Computed values

Crystal & Space group & System & Method & Remark & Result \\
\hline
YSi & Cmcm & Y–vacancy pair on the Si sublattice & DFT (r2SCAN) & not checked against measurements; uses lower magnetic states in which it wasn't relaxed & saddle-point volume minus initial-state volume for a jump along c 7.5 Å^3; attempt frequency ν* along the c axis (Vineyard) 70 THz; magnitude of the imaginary frequency at the saddle point along c 4.6 THz \\
Zr4Al3 & P6/mmm & Al vacancy (V_Al) & DFT (r2SCAN) & not checked against measurements & migration volume in the basal plane 1.8 Å^3; Vineyard prefactor of the jump rate, basal-plane hop 12 THz; magnitude of the imaginary frequency at the saddle point for basal-plane migration 5.0 THz \\
CoSi2 & Fm-3m & Co-Si divacancy & DFT (r2SCAN) & not checked against measurements & activation volume for migration -1.1 Å^3; imaginary mode frequency at the transition state (absolute value) 5.3 THz \\
Ni2Al3 & P-3m1 & Ni–vacancy pair on the Al sublattice & DFT (r2SCAN) & not checked against measurements; its lowest form is Ni vacancy plus 2 × Ni on Al's site; a lower path may exist & saddle-point volume minus initial-state volume for a jump along c 6.8 Å^3; attempt frequency ν* along the c axis (Vineyard) 0.96 THz; magnitude of the imaginary frequency at the saddle point along c 3.9 THz \\
Al2Lu & Fd-3m & Lu vacancy & DFT (r2SCAN) & not checked against measurements & activation volume for migration 3.9 Å^3; attempt frequency from Vineyard theory 1.5 THz; imaginary mode frequency at the transition state (absolute value) 1.5 THz \\
Os2Al3 & I4/mmm & Os–vacancy pair on the Al sublattice & DFT (r2SCAN) & not checked against measurements; its lowest form is Os vacancy plus 2 × Os on Al's site; a lower path may exist; uses lower magnetic states in which it wasn't relaxed & saddle-point volume minus initial-state volume for a jump along c 6.1 Å^3; attempt frequency ν* along the c axis (Vineyard) 84 THz; magnitude of the imaginary frequency at the saddle point along c 4.9 THz \\
Rh2Si & Pnma & Rh-Si divacancy & DFT (r2SCAN) & not checked against measurements; a lower path may exist & a-axis migration volume -0.6 Å^3; Vineyard attempt frequency along a 85 THz; imaginary mode frequency at the transition state (absolute value), hop along a 3.4 THz \\
LuSi & Cmcm & Si self-interstitial (Si_i) & DFT (r2SCAN) & not checked against measurements & saddle-point volume minus initial-state volume for a jump along c 6.4 Å^3; attempt frequency ν* along the c axis (Vineyard) 3.9 THz; magnitude of the imaginary frequency at the saddle point along c 2.1 THz \\
Al6Re & Cmcm & Al vacancy (V_Al) & DFT (r2SCAN) & not checked against measurements & pressure derivative of the migration enthalpy, ∂H_m/∂p, for hops along b 1.3 Å^3; Vineyard attempt frequency along b 6.5 THz; modulus of the imaginary phonon frequency at the saddle-point configuration, jump along [010] 5.2 THz \\
CuAl & C2/m & Cu vacancy (V_Cu), β = 125° & DFT (r2SCAN) & not checked against measurements & a-axis migration volume 2.6 Å^3; Vineyard attempt frequency along a 22 THz; imaginary mode frequency at the transition state (absolute value), hop along a 3.3 THz \\
IrSi & Pnma & Ir vacancy (V_Ir) & DFT (r2SCAN) & not checked against measurements; the perfect crystal would probably distort at 0 K; a lower path may exist; the crystal distorts easily, so it may depend on the cell & pressure derivative of the migration enthalpy, ∂H_m/∂p, for hops along b 7.5 Å^3; modulus of the imaginary phonon frequency at the saddle-point configuration, jump along [010] 1.2 THz \\
ZrSi2 & Cmcm & Si vacancy (V_Si) & DFT (r2SCAN) & not checked against measurements & saddle-point volume minus initial-state volume for a jump along c 0.7 Å^3; attempt frequency ν* along the c axis (Vineyard) 3.9 THz; magnitude of the imaginary frequency at the saddle point along c 4.0 THz \\